r2SCAN+rVV10//rev-vdW-DF2 run on reaction of adsorbed cyclo[C(CH₂)CHCHCHCH] with adsorbed O to adsorbed cyclo[C(CH)CHCHCHCH] and OH on Rh(111) (remark: the same calculation in rev-vdW-DF2 missed its lab check; the slab's lower magnetic state isn't used) finished: ETS − EIS, with the reactants adsorbed separately as the initial state = 1.77 eV
r2SCAN+rVV10//rev-vdW-DF2 run on Mo(110) surface reaction step Al(CH₃)₃(s) + MoOF₄(s) → Al(CH₃)₃F(s) + MoOF₃(s), with (s) denoting an adsorbed surface species (remark: the same calculation in rev-vdW-DF2 missed its lab check; the barrier may be too low, as DFT didn't follow the whole path) finished: ETS − EIS, with the reactants adsorbed separately as the initial state = 0.36 eV
RPBE//rev-vdW-DF2 run on reaction Ru(C6H6)* + O* → Ru* + cyclo[CH(O)CHCHCHCHCH]* on Ru(0001) (remark: the saddle is only one stage's, and another may be higher; the barrier may be too low, as DFT didn't follow the whole path; DFT didn't follow the whole path) finished: ETS − EIS, with the reactants adsorbed separately as the initial state = 3.08 eV
r2SCAN+rVV10//rev-vdW-DF2 run on surface step CHCH(CH)O* + O* → CHCH(C)O* + OH* on the (211) face of iridium (remark: the same calculation in rev-vdW-DF2 missed its lab check) finished: ETS − EIS, with the reactants adsorbed separately as the initial state = 1.69 eV
rev-vdW-DF2 run on AlH(CH₃)₂* + TiCl₄* ⟶ AlH(CH₃)₂Cl* + TiCl₃* step at the Al-terminated γ-TiAl (110) slab (remark: this method missed its lab check) finished: ETS − EIS, with the reactants adsorbed separately as the initial state = 0.94 eV
rev-vdW-DF2 run on reaction of adsorbed SiCH₃ with adsorbed H to give adsorbed CH₄ and adsorbed Si on the Si-terminated (112) surface of tetragonal MoSi₂ (remark: this method missed its lab check; the surface itself rearranges) finished: ETS − EIS, with the reactants adsorbed separately as the initial state = 2.17 eV
RPBE//rev-vdW-DF2 run on the reaction TiF4* + AlI3* → AlFI3* + TiF3* on Al-terminated Al3Ti(110) (remark: only an estimate, as no saddle converged; further bonds break past the saddle) finished: ETS − EIS, with the reactants adsorbed separately as the initial state = 2.51 eV